DFT results

| compound | symmetry | functional | result | lab value |
|---|---|---|---|---|
| BDyGeO5 | P31 | GGA-PBEsol | crystallographic density Dx 6.16 g/cm^3 | - |
| lithium calcium osmium hydride (LiCaOsH6) | I-4m2 | r²SCAN | crystallographic density Dx 4.51 g/cm^3; decomposition energy ΔEd (compound minus competing phases) 171 meV/atom; cohesive energy Ec 3.21 eV per atom | - |
| intermetallic LiPd7 | Fm-3m | r²SCAN | crystallographic density Dx 10.68 g/cm^3; decomposition energy ΔEd (compound minus competing phases) -12 meV/atom; cohesive energy Ec 3.94 eV per atom; N(EF) 0.93 per eV per atom | - |
| praseodymium platinum boride (Pr4Pt16B3) | Pmm2 | r2SCAN+rVV10 | crystallographic density Dx 15.90 g/cm^3; decomposition energy ΔEd (compound minus competing phases) 3 meV/atom; N(EF) 0.41 per eV per atom | - |
| magnesium oxide (MgO2) | Pnnm | r2SCAN+rVV10 | crystallographic density Dx 3.28 g/cm^3; decomposition energy ΔEd (compound minus competing phases) 138 meV/atom; cohesive energy Ec 4.41 eV per atom | MgO2 (Pa-3): density = 3.3 g/cm³, cohesive energy = 303.6 kcal/mol (single crystal, atomization enthalpy at 298.15 K) |
| rubidium tungsten rhenium oxide (Rb4WRe2O12) | P-3 | r²SCAN | crystallographic density Dx 4.86 g/cm^3; decomposition energy ΔEd (compound minus competing phases) 24 meV/atom; cohesive energy Ec 5.31 eV per atom | - |
| beta-Li3O4P | - | r2SCAN+rVV10 | crystallographic density Dx 2.54 g/cm^3; decomposition energy ΔEd (compound minus competing phases) -156 meV/atom; cohesive energy Ec 5.09 eV per atom | density = 2.46 g/cm³ (lithiophosphate, measured specific gravity) |
| Ni3Pd3Ge2Si | P-62m | LDA | crystallographic density Dx 9.86 g/cm^3; N(EF) 0.26 per eV per atom | - |
| thallium indium iodide (Tl2InI3) | Cmmm | r2SCAN+rVV10 | crystallographic density Dx 6.35 g/cm^3; decomposition energy ΔEd (compound minus competing phases) 35 meV/atom; cohesive energy Ec 2.57 eV per atom | - |
| α-LiFeO2-type InLiO2 | - | optB86b-vdW | crystallographic density Dx 5.82 g/cm^3; decomposition energy ΔEd (compound minus competing phases) -41 meV/atom | - |
| Ti2PH2 | P-3m1 | r²SCAN | crystallographic density Dx 4.04 g/cm^3; decomposition energy ΔEd (compound minus competing phases) 65 meV/atom; cohesive energy Ec 4.27 eV per atom; N(EF) 0.44 per eV per atom | - |
| zirconium chloride (ZrCl2) | C2/m | r2SCAN+rVV10 | crystallographic density Dx 4.03 g/cm^3; decomposition energy ΔEd (compound minus competing phases) 46 meV/atom; cohesive energy Ec 4.86 eV per atom | - |
| CaO3Te | Pnma | r²SCAN | crystallographic density Dx 4.74 g/cm^3; decomposition energy ΔEd (compound minus competing phases) 31 meV/atom; cohesive energy Ec 4.68 eV per atom | - |
| tantalum ruthenium rhodium boride (Ta2Ru3RhB4) | P1 | GGA-PBE | crystallographic density Dx 11.79 g/cm^3; decomposition energy ΔEd (compound minus competing phases) 13 meV/atom; cohesive energy Ec 7.25 eV per atom; N(EF) 0.82 per eV per atom | - |
| D019 Ni3Sn | - | GGA-PBEsol | crystallographic density Dx 9.86 g/cm^3; N(EF) 0.52 per eV per atom | - |
| GeO6TiZr | P312 | r²SCAN | crystallographic density Dx 5.27 g/cm^3; decomposition energy ΔEd (compound minus competing phases) 73 meV/atom; cohesive energy Ec 6.38 eV per atom | - |
| Cr2S3 | C2/m | r2SCAN+rVV10 | crystallographic density Dx 3.83 g/cm^3; cohesive energy Ec 4.36 eV per atom | Cr2S3 (phase not stated): cohesive energy = 4.05 eV per atom (heats of formation); Cr2S3 (rhombohedral, R-3): density = 3.77 g/cm³ |
| Ti5N4H | R-3m | r²SCAN | crystallographic density Dx 5.22 g/cm^3; decomposition energy ΔEd (compound minus competing phases) 23 meV/atom; cohesive energy Ec 6.16 eV per atom; N(EF) 0.54 per eV per atom | - |
| Li6Zr4S11 | P-1 | r²SCAN | crystallographic density Dx 3.20 g/cm^3; cohesive energy Ec 4.79 eV per atom | - |
| BBr4Na | I41/a | r2SCAN+rVV10 | crystallographic density Dx 3.50 g/cm^3; decomposition energy ΔEd (compound minus competing phases) 72 meV/atom; cohesive energy Ec 3.12 eV per atom | - |
| hafnium technetium hydride (HfTcH) | P4/mmm | r²SCAN | crystallographic density Dx 12.35 g/cm^3; decomposition energy ΔEd (compound minus competing phases) 59 meV/atom; N(EF) 0.21 per eV per atom | - |
| barium silver mercury oxide (BaAg2Hg2O4) | P4/nbm | r²SCAN | crystallographic density Dx 8.24 g/cm^3; decomposition energy ΔEd (compound minus competing phases) -11 meV/atom; cohesive energy Ec 3.18 eV per atom | - |
| HfTiNCl2 | P3m1 | r2SCAN+rVV10 | crystallographic density Dx 6.36 g/cm^3; decomposition energy ΔEd (compound minus competing phases) 42 meV/atom; cohesive energy Ec 5.73 eV per atom; N(EF) 0.28 per eV per atom | - |
| sodium niobium oxide (Na3NbO4) | P63mc | r²SCAN | crystallographic density Dx 2.99 g/cm^3; cohesive energy Ec 5.01 eV per atom | Na3NbO4 (form A, monoclinic, C2/m): density = 3.84 g/cm³ (X-ray density, Z = 8, X-ray powder diffraction) |
| LaScZr | P-6m2 | r²SCAN | crystallographic density Dx 5.48 g/cm^3; decomposition energy ΔEd (compound minus competing phases) 207 meV/atom; N(EF) 1.18 per eV per atom | - |
| barium lead tin oxide (Ba2PbSnO6) | Fm-3m | r²SCAN | crystallographic density Dx 7.75 g/cm^3; decomposition energy ΔEd (compound minus competing phases) 12 meV/atom; cohesive energy Ec 4.90 eV per atom; N(EF) 0.01 per eV per atom | - |
| sodium silver selenide (NaAgSe) | Pnma | r²SCAN | crystallographic density Dx 5.45 g/cm^3; decomposition energy ΔEd (compound minus competing phases) -22 meV/atom; cohesive energy Ec 2.91 eV per atom | - |
| LaOI | P4/nmm | r2SCAN+D4 | crystallographic density Dx 5.83 g/cm^3; decomposition energy ΔEd (compound minus competing phases) -180 meV/atom | - |
| AlAsS4 | I-4 | rev-vdW-DF2 | crystallographic density Dx 2.72 g/cm^3; decomposition energy ΔEd (compound minus competing phases) 105 meV/atom | - |
| intermetallic Ta2CuBe3 | R-3m | r²SCAN | crystallographic density Dx 10.49 g/cm^3; cohesive energy Ec 5.36 eV per atom; N(EF) 0.611 per eV per atom | - |
| YRh4B | P6/mmm | r²SCAN | crystallographic density Dx 9.43 g/cm^3; decomposition energy ΔEd (compound minus competing phases) 119 meV/atom; cohesive energy Ec 5.92 eV per atom; N(EF) 0.85 per eV per atom | - |
| ordered Ba0.5Ca0.5Te | R-3m | r2SCAN+rVV10 | crystallographic density Dx 4.82 g/cm^3; decomposition energy ΔEd (compound minus competing phases) 25 meV/atom; cohesive energy Ec 4.36 eV per atom | - |